DFT results

HSE06//r²SCAN+rVV10 run on structurally rearranged fluorine-bearing amorphous Al2O3 that has adsorbed 7.2 HF molecules per square nanometer, 1.11 nm² slab cell (remark: a rebuilt layer, which a real surface needn't reach; one patch of a glass that a learned potential made) finished: local LUMO energy in the slab's upper half (vacuum level as zero) = -2.33 eV